Calculated properties

CrF₆MnNa (space group P321, #150) by r2SCAN+U => isochoric specific heat at 298 K 0.772 J/(g K)
C₃H₅NS₂ (space group P1̄, #2) by r2SCAN+rVV10 => isochoric specific heat at 298 K 0.921 J/(g K)
CsErO₇P₂ (space group P2₁/c, #14) by r²SCAN => isochoric specific heat at 298 K 0.393 J/(g K)
zirconium(IV) oxide (space group P4₂/nmc, #137) by r²SCAN => isochoric specific heat at 298 K 0.459 J/(g K)
Ba₂CF₂O₃ (space group Pbcn, #60) by r²SCAN => isochoric specific heat at 298 K 0.409 J/(g K)
CrO2F2 (space group P21/c) by r2SCAN+rVV10 => isochoric specific heat at 298 K 0.748 J/(g K)
BaSe2F10 (space group C2/c) by r2SCAN+rVV10 => isochoric specific heat at 298 K 0.560 J/(g K)
Pb2HgO2Cl2 (space group C2/m) by r2SCAN+rVV10 => isochoric specific heat at 298 K 0.222 J/(g K)
3R-silver indium oxide by r²SCAN => isochoric specific heat at 298 K 0.322 J/(g K)
Ga₂SSi (space group I4̄2d, #122) by r²SCAN => isochoric specific heat at 298 K 0.445 J/(g K)
CaMo3(BO3)4 (space group C2) by r2SCAN+U => isochoric specific heat at 298 K 0.560 J/(g K)
Ba3Zr2TiO9 (space group P-3m1) by r²SCAN => isochoric specific heat at 298 K 0.394 J/(g K)
niobium oxide phosphate (space group P4/n, #85) by r²SCAN => isochoric specific heat at 298 K 0.559 J/(g K)
rhodium(III) fluoride (space group R3̄c, #167) by r²SCAN => isochoric specific heat at 298 K 0.491 J/(g K)
Cl₉Cs₃In₂ (space group R3̄c, #167) by r2SCAN+rVV10 => isochoric specific heat at 298 K 0.352 J/(g K)
BiLi₄O₆Rh (space group C2, #5) by r²SCAN => isochoric specific heat at 298 K 0.541 J/(g K)
Cr₂MnO₆Sn (space group R3, #146) by r2SCAN+U => isochoric specific heat at 298 K 0.498 J/(g K)
Gd2Mo3O12 (space group C2/c) by r²SCAN => isochoric specific heat at 298 K 0.397 J/(g K)
CaF₆Ge (space group R3̄, #148) by r²SCAN => isochoric specific heat at 298 K 0.711 J/(g K)
MgMnO₁₂P₄ (space group C2/c, #15) by r2SCAN+U => isochoric specific heat at 298 K 0.717 J/(g K)
AgCd₂GaS₄ (space group I4̄2m, #121) by r²SCAN => isochoric specific heat at 298 K 0.345 J/(g K)
Ag₂CdSSiTe₃ (space group Cm, #8) by r2SCAN+rVV10 => isochoric specific heat at 298 K 0.244 J/(g K)
Ag₂BaS₂Se₂Sn (space group C2, #5) by r2SCAN+rVV10 => isochoric specific heat at 298 K 0.274 J/(g K)
ordered Mg₀.₅Zn₀.₅O (space group I4̄2d, #122) by r²SCAN => isochoric specific heat at 298 K 0.622 J/(g K)
PbCu(SO4)(OH)2 (space group P21/m) by r2SCAN+rVV10 => isochoric specific heat at 298 K 0.421 J/(g K)
BaCo₄InO₇ (space group P1, #1) by r2SCAN+U => isochoric specific heat at 298 K 0.438 J/(g K)
Ni₂O₆PdTi (space group R3, #146) by r2SCAN+U => isochoric specific heat at 298 K 0.515 J/(g K)
As₄SiSnZn₂ (space group I4̄2m, #121) by r²SCAN => isochoric specific heat at 298 K 0.319 J/(g K)
CaMgO₇Si₂Sr (space group P2₁, #4) by r²SCAN => isochoric specific heat at 298 K 0.648 J/(g K)
LuNaP₂S₆ (space group P1̄, #2) by r²SCAN => isochoric specific heat at 298 K 0.473 J/(g K)
Mg₄O₉V₂ (space group P3̄c1, #165) by r²SCAN => isochoric specific heat at 298 K 0.790 J/(g K)
O₃SbY₃ (space group C2/m, #12) by r²SCAN => isochoric specific heat at 298 K 0.345 J/(g K)